{"compound": "BaSrAg₂P₂", "space_group": "P-3m1, No. 164", "system": "-2.4% isotropic strain within the (0001) plane", "method": "r2SCAN", "strain-induced change in total energy [meV per atom]": 14.38, "average in-plane stress (σ_xx + σ_yy)/2 (tensile > 0) [GPa]": -4.056}